{"formula": "amorphous SiO2 surface with 4.1 OH nm⁻²", "case": "etch step (*O)2SiF2 + HF(g) + NH3(g) → (*O)SiF3 + *OH + NH3(g) (HF breaking the Si-O back bond, with NH3 as the proton's relay; once the site has reacted with 1 HF), initial bond lengths at one Si site: Si–F 1.57 and 1.58 Å, Si–O 1.59 and 1.61 Å, cell area 1.45 nm²", "xc": "ωB97M-V//r²SCAN+rVV10", "remark": "not checked against measurements; a proton is already shared or passed in the adsorbed state; one patch of a glass that a learned potential made; one site of one small amorphous model; the surface is metastable, as it has a lower form", "co-adsorption energy of both molecules before reaction (negative if bound) [eV]": -1.63}
{"formula": "Ni", "sg": "#225", "case": "(465) surface plane, non-reconstructed, misoriented from the (111) plane", "xc": "GGA-PBEsol", "remark": "not checked against measurements", "surface energy γ [J/m2]": 2.53, "experiment": "Ni (Fm-3m): mean surface energy = 2.28 J/m² (solid-vapor surface)"}
{"formula": "solution-phase reaction H3PO4 + AlCl2(SbH2)(H2O) → P(O)(OH)2(OAlCl2(H2O)) + SbH3 (solvent: water)", "case": "purely implicit solvation in pure water, undissociated molecules at 1 M", "xc": "DLPNO-CCSD(T)/CBS//B3LYP-D4 plus ωB97M-V/SMD solvation", "remark": "checked against only a few measurements", "ΔG of reaction (25 °C) [kJ mol⁻¹]": -112.7}
{"formula": "wurtzite Zn0.67Mg0.33O with Ga on 8.33% of the cation sites and compensating vacancies on 4.17% of the cation sites", "case": "stress-free, one quasi-random Zn26Mg16Ga4O48 cell", "xc": "LDA", "remark": "not checked against measurements", "lattice parameter a [Å]": 3.212, "cell length c [Å]": 5.051}